First-principles data

Q: What does PET-MAD-S 1.6+D3(BJ) (machine-learned potential) give for BeCd3Zn6S10 (Pm, No. 6)?
A: The lowest zone-center optical phonon frequency (negative if imaginary) is 33.26 cm⁻¹.

Task: estimate the DFT (PBEsol) result for La4Au3Li (Pmm2, No. 25).
Answer: lowest zone-center optical phonon frequency (negative if imaginary) 12.30 cm⁻¹